DFT results

PBEsol run on (101)-oriented alpha-cristobalite SiO2 with 4.9 Q3 Si-OH surface sites per nm², band of the Si-O stretch of OH bonded to Si (mixed with the bend of OH bonded to Si; motion of the slab's own bonds; 5 modes per cell) at the reacting site after the step Ta-O-H* + HfCl4 → Ta-O-HfCl3* + HCl (earlier: TaCl5 binds at O-H and loses Cl as HCl, then H2O replaces the grafted group's Cl with OH, releasing HCl (four times)), in-plane cell area of 1.6 nm² (remark: such values missed their lab check in r2SCAN+rVV10; the product may have lower forms) finished: harmonic wavenumber (intensity-weighted mean) = 923 cm-1